We ran PET-OMAD-S+D3(BJ) (machine-learned potential) on AgHfS4Y [Imma] (remark: without LO-TO splitting) and found that its top zone-centre optical mode is 362 cm⁻¹.
When ordered Cd0.25Hg0.75O [Pm] is calculated with rVV10, the theoretical electronic band gap is 0.45 eV.
When AgGaSn [Fmmm] is calculated with PBEsol (remark: without LO-TO splitting), the top zone-centre optical mode is 187 cm⁻¹.
We ran LDA on F6H3K2Na [C2/m] and found that its mixing energy relative to KHF2 and NaHF2 in the R-3m structure is 4.474 meV atom⁻¹.
When MgMoSe4 [C2/c] (+3% equibiaxial strain in (010), other strain components zero) is calculated with HSE03, the theoretical direct gap Eg,dir is 0.576 eV.
When ordered Ga0.4Al0.6N [R3m] (at 2 GPa) is calculated with r2SCAN, the unit-cell edge length a is 3.117 Å, the unit-cell edge length c is 38.19 Å, the ρ_calc is 4.501 g/cm3, the avg. NN distance rNN is 1.893 Å, the shortest Al–neighbor distance in the first coordination shell is 1.876 Å and the maximum first-shell bond length around aluminum is 1.901 Å.
We ran HSE06 on Al2BaBi2O7 [R32] and found that its minimum optical phonon frequency ω_min at the Γ point (imaginary modes negative) is 35.85 cm⁻¹.
When AlGa3N2P2 [P3m1] (under uniaxial strain of -0.75% in the [11-20] direction) is calculated with r2SCAN, the theoretical electronic band gap is 0.00 eV.
We ran PBEsol on Ru3Zr5 [P4/mmm] (under uniaxial strain of -0.75% in the [110] direction) and found that its V/N is 18.0 Å³ per atom.
We ran HISS on Zr2N [P42/mnm] and found that its electronic DOS in a window of about ±0.2 eV centered on the Fermi energy is 0.360 states/eV per atom.
When As2BaSb2Sr3Zn2 [Pm] is calculated with r2SCAN, the highest Γ-point phonon frequency of the simulation cell is 260.7 cm⁻¹ and the mixing energy relative to Ba2ZnAsSb and Sr2ZnAsSb in the P21/m structure is 6.193 meV atom⁻¹.
We ran HSE06 on BiLiS2 [R-3m] (biaxial ε∥ = +1.5%, (0001) plane) and found that its theoretical direct gap Eg,dir is 1.955 eV.